Formula & Symmetry & System & Method & Calculated smallest direct gap [eV] \\
\hline
Sc$_2$AlN$_3$ (scandium aluminum nitride) & Immm & cell parameters taken from Sc$_2$GaN$_3$ & RPBE & 1.760 \\